* cubic ZnSe in F-43m, Cu on Zn's site at the Zn core of the 30° Shockley partial, Burgers vector 1/6⟨112⟩, line along ⟨110⟩, glide plane (111), core structure: glide set, unreconstructed, one defect per 16.0 Å of line: dielectric-dependent r²SCAN hybrid on r²SCAN geometries (remark: the same calculation in r2SCAN missed its lab check in Si; includes the potential of a charged line, which depends on the cell) binding energy to the dislocation (positive if they attract, charge -1) 0.92 eV
* cubic Nb in Im-3m, Sn on Nb's site at the 1/2⟨111⟩ screw dislocation, b = 1/2⟨111⟩, line direction ⟨111⟩, defect spacing of 8.5 Å along the line: r²SCAN on PBEsol geometries (remark: this method missed its lab check in other metals; only the best place tried, as it's hardly bound or is repelled) binding energy to the dislocation (positive if they attract) -0.09 eV
* cubic GaSb in F-43m, Mg on Ga's site at the Ga core of the 90° Shockley partial, Burgers vector 1/6⟨112⟩, line along ⟨110⟩, glide plane (111), core structure: glide set, with the double-period reconstruction, one defect per 17.3 Å of line: dielectric-dependent r²SCAN hybrid on r²SCAN geometries (remark: the same calculation in r2SCAN missed its lab check in Si; includes the potential of a charged line, which depends on the cell; an electronic state is unsure) binding energy to the dislocation (positive if they attract, charge -1) 0.21 eV
* cubic GaAs in F-43m, Au on Ga's site at the Ga core of the Frank partial of vacancy type, Burgers vector b = 1/3⟨111⟩, dislocation line ∥ ⟨110⟩, stacking fault plane (111), most stable core found, defect spacing along the line 16.0 Å: HSE06 on r²SCAN geometries (remark: the same calculation in r2SCAN missed its lab check in Si) binding energy to the dislocation (positive if they attract, Fermi level 0.1 eV above the valence band) 2.12 eV, binding energy to the dislocation (positive if they attract, Fermi level 1.22 eV above the valence band) 1.16 eV
* cubic SiC in F-43m, N on Si's site at the C core of the 30° Shockley partial, Burgers vector 1/6⟨112⟩, line along ⟨110⟩, glide plane (111), core structure: glide set, with its core atoms paired along the line, one defect per 12.3 Å of line: HSE06 on r²SCAN geometries (remark: the same calculation in r2SCAN missed its lab check in Si) binding energy to the dislocation (positive if they attract, Fermi level 0.53 eV above the valence band) 0.83 eV, binding energy to the dislocation (positive if they attract, Fermi level 2.23 eV above the valence band) 1.97 eV
* cubic Si in Fd-3m, N on Si's site at the perfect screw dislocation, Burgers vector 1/2⟨110⟩, line along ⟨110⟩, core structure: glide set, reconstructed with a double period, one defect per 15.4 Å of line: HSE06 on r²SCAN geometries (remark: the same calculation in r2SCAN missed its lab check; the clean core has a lower form, which was corrected for) binding energy to the dislocation (positive if they attract, charge 0) 1.59 eV, binding energy to the dislocation (positive if they attract, charge +1) 1.41 eV
* cubic BAs in F-43m, P on B's site at the B core of the 30° Shockley partial, Burgers vector 1/6⟨112⟩, line along ⟨110⟩, glide plane (111), core structure: glide set, with its core atoms paired along the line, one defect per 13.5 Å of line: r2SCAN (remark: this method missed its lab check in Si; includes the potential of a charged line, which depends on the cell) binding energy to the dislocation (positive if they attract, Fermi level 0.11 eV above the valence band) 1.65 eV, binding energy to the dislocation (positive if they attract, Fermi level 0.7 eV above the valence band) 1.75 eV
* cubic Ag in Fm-3m, Au on Ag's site at the 1/2⟨110⟩ edge dislocation, dislocation with b = 1/2⟨110⟩ lying along ⟨112⟩ in the (111) slip plane, defect–image distance 9.9 Å along the line: r²SCAN on PBEsol geometries (remark: this method missed its lab check; only the best place tried, as it's hardly bound or is repelled) binding energy to the dislocation (positive if they attract) 0.02 eV
* cubic Mo in Im-3m, S on Mo's site at the ⟨100⟩ edge dislocation, b = ⟨100⟩, line direction ⟨011⟩, slip plane (011), defect spacing of 8.9 Å along the line: PBEsol (remark: the same calculation in r2SCAN missed its lab check in other metals) binding energy to the dislocation (positive if they attract) 2.83 eV
* cubic InP in F-43m, Si on P's site at the In core of the Lomer edge dislocation, Burgers vector 1/2⟨110⟩, line along ⟨110⟩, glide plane (001), core structure: 5/7 ring, one defect per 16.7 Å of line: r2SCAN (remark: this method missed its lab check in Si; the core shifts or is rebuilt, so it depends on the defects' spacing; the crystal between the cell's cores is strongly sheared) binding energy to the dislocation (positive if they attract, charge 0) 0.98 eV
* hexagonal AlN in P6_3mc, Cd on Al's site at the threading screw (c-type) dislocation, screw dislocation, b = [0001], line parallel to b, lowest-energy core configuration found, 1 defect per 10.0 Å of dislocation length: r2SCAN (remark: this method missed its lab check in Si) binding energy to the dislocation (positive if they attract, Fermi level 1.18 eV above the valence band) 3.28 eV, binding energy to the dislocation (positive if they attract, Fermi level 3.33 eV above the valence band) 2.84 eV
* cubic Ta in Im-3m, Co on Ta's site at the 1/2⟨111⟩ 71° mixed dislocation, dislocation with b = 1/2⟨111⟩ lying along ⟨111⟩ in the (110) slip plane, defect–image distance 8.5 Å along the line: r²SCAN on PBEsol geometries (remark: this method missed its lab check) binding energy to the dislocation (positive if they attract) 0.91 eV
* cubic AlSb in F-43m, Mg on Al's site at the Al core of the 30° Shockley partial, Burgers vector 1/6⟨112⟩, line along ⟨110⟩, glide plane (111), core structure: glide set, with its core atoms paired along the line, one defect per 17.5 Å of line: HSE06 on r²SCAN geometries (remark: the same calculation in r2SCAN missed its lab check in Si; includes the potential of a charged line, which depends on the cell) binding energy to the dislocation (positive if they attract, Fermi level 0.28 eV above the valence band) 0.92 eV, binding energy to the dislocation (positive if they attract, Fermi level 1.35 eV above the valence band) 0.15 eV
* cubic Ge in Fd-3m, S on Ge's site at the Lomer edge dislocation, Burgers vector 1/2⟨110⟩, line along ⟨110⟩, glide plane (001), core structure: 5/7 ring, one defect per 16.1 Å of line: r2SCAN (remark: this method missed its lab check in Si; may be much too strong, as the cell's other dislocations add to the shear; the clean dislocation would itself be charged; the crystal between the cell's cores is strongly sheared) binding energy to the dislocation (positive if they attract, charge +2) 1.01 eV
* cubic GaP in F-43m, In on Ga's site at the perfect screw dislocation, Burgers vector 1/2⟨110⟩, line along ⟨110⟩, core structure: glide set, reconstructed with a double period, one defect per 15.4 Å of line: r2SCAN (remark: this method missed its lab check in Si) binding energy to the dislocation (positive if they attract, Fermi level 0.16 eV above the valence band) 0.33 eV, binding energy to the dislocation (positive if they attract, Fermi level 1.38 eV above the valence band) 0.43 eV